Within r²SCAN+rVV10, an O atom (bonded to C, and to Zn of the surface) of intact adsorbed CO2 on InGaZnO₄ (amorphous, bare surface) (coverage 0.86 per nm²) (remark: one small patch, and a learned potential made the glass; a bond of the surface opens) is found to have a length of the O–C bond of 1.26 Å, a bond length between adsorbate O and surface Zn of 2.00 Å and a vertical distance above the highest heavy atom of the adsorbate-free surface of 0.0 Å.

Within PBE0-D3(BJ)//ωB97X-D3(BJ), gas-phase C₂F₅COF fragmenting into CF₂CF₂CFO and atomic fluorine (parent molecule: pentafluoropropionyl fluoride) (remark: not checked against measurements) is found to have a dissociation energy at 0 K of 5.12 eV.

Within rev-vdW-DF2, Al(CH₃)₂I(ads) → Al(CH₃)I(ads) + CH₃(ads) on Cu(111) is found to have a breaking Al-C bond distance at the TS of 3.03 Å, a TS imaginary mode frequency with a frozen slab (absolute value) of 39 cm-1, a net Bader charge of the adsorbate at the transition state of 0.30 e and a ZPE correction to the forward barrier of -0.02 eV.

Ca on a lattice site (Ca(Si)) in silicon-I was studied in DD-RSH-CAM, where its nearest-neighbor Ca-Si distance (charge state +1) equals 2.74 Å, its displacement of Ca from the lattice site in charge state +1 equals 1.13 Å, its nearest-neighbor Ca-Si distance (charge state 0) equals 2.74 Å, its displacement of Ca from the lattice site in charge state 0 equals 1.18 Å, its nearest-neighbor Ca-Si distance (charge state -1) equals 2.75 Å and its displacement of Ca from the lattice site in charge state -1 equals 1.10 Å.

Within r2SCAN, O_i defect in amorphous In-Ga oxide, cation ratio In:Ga = 3:1 (at a site where it rests at charge 0 as a peroxide ion, with O bonded to In at 2.12 Å, In at 2.24 Å, and O bonded to In at 2.20 Å, In at 2.28 Å) (remark: a learned potential made the glass; not checked against measurements, and a related check on crystals missed; a single hole may be bound too weakly; one site in one model) is found to have an E_CBM - E(-/0) of 0.22 eV, an E_CBM - E(2-/-) of 0.55 eV, an E(-/0) - E_VBM of 1.08 eV and an E(2-/-) - E_VBM of 0.74 eV.

an adlayer of Cp on Ni/Si-terminated NiSi(010) (axes b < a < c) (1.73 nm² cell) was studied in r²SCAN+rVV10//rev-vdW-DF2 (remark: not checked against measurements), where its mean reaction energy per adsorbate for forming the adlayer from CH₄(g) and H₂(g), at 4.0 nm⁻² equals 5.72 eV.

the gas-phase dissociation IrCp(CO)(NH3) → Ir(CO)(NH3) + Cp was studied in r²SCAN-D4//ωB97X-D3(BJ) (remark: not checked against measurements), where its dissociation energy at 0 K equals 2.84 eV.

the aqueous cleavage of the Si-O bond of Si(OH)3-OSi(OH)3 (a cluster model of SiO2) by water (helped by NH4⁺) (3 further explicit waters, etchant at 1 mol/L, an alternative to the lowest path found, associative path) was studied in ωB97M-V/SMD//B3LYP-D4 (remark: this method missed its lab check), where its Gibbs free energy barrier at 25 °C (largest rise from the reactants or any preceding minimum) equals 91.5 kJ mol⁻¹.

the reaction SiBr2Cl* → SiBrCl* + Br* on Si-terminated tetragonal MoSi2(112) was studied in r²SCAN+rVV10//rev-vdW-DF2 (remark: not checked against measurements), where its surface reaction energy ΔE, each adsorbate in its own cell equals -0.42 eV.

Within PBE0-D3(BJ)//ωB97X-D3(BJ), the gas-phase dissociation ZnMe(nPr) → Zn(nPr) + CH3 (remark: not checked against measurements) is found to have a dissociation energy at 0 K of 2.97 eV.

Within scalar-relativistic ωB97M-V, an isolated pair of neutral O and Kr atoms (lowest electronic state found, head-on collision, by centre-of-mass energy) (remark: not checked against measurements) is found to have a classical turning point at 1000 eV of 0.420 Å and a classical turning point at 3000 eV of 0.2716 Å.

Within RPBE + defect scattering theory, off-center F on Nb's site in Al3Nb in I4/mmm (D022 structure) (remark: not checked against measurements; only the initial slope, as a whole at.% may add far less; may not be converged with the cell's size) is found to have an orientationally averaged specific residual resistivity (dilute limit) of 109 μΩ cm per at.%.